Calculated properties

- monoclinic CsRb$_2$Ir$_3$S$_6$ [Cm], -1% biaxial strain in the (001) plane: DFT-PBEsol minimum optical phonon frequency ω$_{min}$ at the Γ point (imaginary modes negative) 72.48 cm⁻¹
- SnPbGe3Si3 [Pm]: HISS atomic volume 24.6 Å^3/atom
- monoclinic K$_2$Ag$_2$ThS$_4$ [C2/m]: DFT-PBEsol low-frequency dielectric constant 12.1
- tetragonal Ni$_2$PdIn [P4/mmm]: SevenNet-l3i5 (machine-learned potential) elastic tensor component C$_{44}$ 70.15 GPa, Hill-averaged Poisson ratio 0.334, longitudinal wave velocity of the polycrystalline aggregate 4.588 km s⁻¹, polycrystalline transverse sound velocity 2.291 km s⁻¹, θ$_D$^el 314.3 K
- Ca2Pt2CoNiP4 [C222]: PET-OMat-S (machine-learned potential) ΔH$_f$ -0.79 eV/atom
- orthorhombic GePb$_5$C$_2$ [Pmm2]: DFT-r2SCAN ΔH$_f$ 0.86 eV/atom
- MgAl2GeN4 [I-42m], +3% biaxial strain in the (100) plane, other dimensions held: MN15 calculated band gap 5.89 eV
- MgSnZn2O4 [Pmm2]: DFT-HSE06 calculated band gap 0.17 eV
- cubic TaNiSi [F-43m], +2% biaxial strain in the (001) plane, other dimensions held: DFT-HSE06 calculated band gap 0.00 eV
- orthorhombic V$_6$AlZn [Amm2]: DFT-r2SCAN electronic density of states near the Fermi level (within about 0.2 eV) 0.869 states/eV per atom
- cubic CsAg$_3$Br$_4$ [Pm-3m]: DFT (LDA) ΔH$_f$ -0.56 eV/atom
- orthorhombic CuBiZrS$_4$ [Imma]: DFT-HSE06 ΔH$_f$ -0.95 eV/atom
- rhombohedral Bi$_3$AsSe$_6$ [R3m], +2% biaxial strain in the (0001) plane, other dimensions held: optB86b-vdW calculated band gap 0.15 eV
- orthorhombic Ta2NbWRu2 [Cmmm], +1.5% [001] uniaxial strain: DFT-r2SCAN (remark: without LO-TO splitting) top zone-centre optical mode 238 cm⁻¹
- tetragonal BaSrCu$_2$S$_2$F$_2$ [P4mm], +2.4% shear strain between [110] and [001]: DD-r²SCANH calculated E$_g$ (direct) 3.487 eV
- orthorhombic Al$_5$NP$_3$As [Imm2]: DFT (LDA) electron effective mass 0.28 m0
- tetragonal Ta$_8$Co$_3$Si [P422]: DFT (LDA) (remark: doubtful: it includes the strain energy of another functional's geometry) ΔH$_f$ -0.35 eV/atom
- cubic Ba$_2$ScZrO$_6$ [Fm-3m]: DFT-PBEsol (remark: without LO-TO splitting) top zone-centre optical mode 745 cm⁻¹
- rhombohedral V$_4$W [R-3m]: vdW-DF-cx electronic density of states near the Fermi level (within about 0.2 eV) 1.417 states/eV per atom
- tetragonal MgInZr$_8$Au$_2$ [I4/mmm]: r²SCAN+SOC (remark: doubtful: it includes the strain energy of another functional's geometry) ΔH$_f$ -0.32 eV/atom
- monoclinic Al$_4$NPAs$_2$ [Pm], on the lattice of Ga4NPAs2: DFT-PBEsol (remark: without LO-TO splitting) top zone-centre optical mode 606 cm⁻¹
- AuAg3Y4Te2 [Imm2, orthorhombic]: DFT-r2SCAN longitudinal wave velocity of the polycrystalline aggregate 3.203 km s⁻¹, polycrystalline transverse sound velocity 0.952 km s⁻¹, θ$_D$^el 108.2 K
- orthorhombic Al$_2$Co$_3$RhNi$_2$ [Fmmm]: DFT-PBEsol total magnetic moment per atom 0.63 μ_B/atom
- ZrSnPtS6 [Cm], on the lattice of ZrSnPtSe6: r²SCAN+D3(BJ) mean NN distance 2.488 Å, average S-site bond length (3 nearest neighbors) 2.546 Å